DFT results

Formula & System & Theory & Remark & Quadrupole coupling C_Q of ¹⁷O [MHz] \\
\hline
amorphous InGaZnO4 (cooled at 270 K/ps) & O atom (bonded to 4 Zn at 1.92 to 2.21 Å), defect-free, quenched sample 2 & LAK on r2SCAN geometries & such values missed their lab check; a learned potential made the glass & -2.62 \\